First-principles data

amorphous SiO₂ surface with 4.1 OH groups per square nanometer, reaction O-H* + O-Ti(C5Me5)(OMe)2* → (O)2Ti(C5Me5)(OMe)* + MeOH (later ligand exchange; following O-H* + Ti(C5Me5)(OMe)3 → O-Ti(C5Me5)(OMe)2* + MeOH; the grafted Ti is bonded to one O of the surface), 1.45 nm² supercell; r2SCAN+rVV10 (remark: one patch of a glass that a learned potential made; so low a frequency is only rough); lower bound on the magnitude of the TS imaginary frequency 104 cm^-1
Ge(111) with a single hydrogen atom chemisorbed on each first-layer germanium atom, etch step (*Ge)3Ge(OH) + H2O(g) + H2O(g) → (*Ge)2Ge(OH)2 + *GeH + H2O(g) (H2O breaking the Ge-Ge back bond, with a second H2O as the proton's relay), 1.25 nm² surface cell; r2SCAN+rVV10; lower bound on the magnitude of the TS imaginary frequency 1083 cm^-1
2×1-reconstructed silicon (100) surface with each dimer capped by one OH and one H, every OH at the same end along the row, reaction O-H* + O-SiH2(NEt2)* → (O)2SiH2* + HNEt2 (later ligand exchange; following O-H* + SiH2(NEt2)2 → O-SiH2(NEt2)* + HNEt2; the grafted Si is bonded to one O of the surface), 1.18 nm² supercell; r2SCAN+rVV10 (remark: so low a frequency is only rough); lower bound on the magnitude of the TS imaginary frequency 181 cm^-1